According to r²SCAN, the (As(N) + Be(Ga)) complex in GaN (charge 0, Cs symmetry, atom: the defect's Be, with 3 N and 1 As as neighbours) has a single-atom (Einstein) wavenumber (stiffest axis, with all other atoms held) of 601 cm-1, a single-atom (Einstein) wavenumber (middle axis, with all other atoms held) of 591 cm-1 and a single-atom (Einstein) wavenumber (softest axis, with all other atoms held) of 572 cm-1.
At the rev-vdW-DF2 level, one hafnium atom incorporated on the silicon sublattice in the outermost plane of the silicon-terminated (021) face of ZrSi2 (b > a > c) shows a height of Hf above the clean surface's top atoms of 0.41 Å, a displacement of Hf from the lattice site of 0.48 Å, a distance from Hf to the nearest Si of 2.62 Å, a distance from Hf to the nearest Zr of 3.00 Å, a Bader charge of Hf of 0.34 e and a largest displacement of a host atom of 0.17 Å.
At the DD-RSH-CAM level, Ca on Nb's site in B-Nb2O5 in C2/c (remark: this charge state isn't settled) shows a displacement of the Ca atom from the lattice site (charge -1) of 0.07 Å.
According to RPBE, a Si dangling bond (backed by two Si and one O) near the interface of HfO2/SiO2 on Si(001) (0.5 Å into the Si from interface 4, the lower (001) face of Si against SiO2, total charge 0, reaction: Si• + H2 → Si-H + H) (remark: one path at one site in one model; the same calculation in HSE06 missed its lab check) has a reaction energy from separated reactants to separated products of 1.09 eV.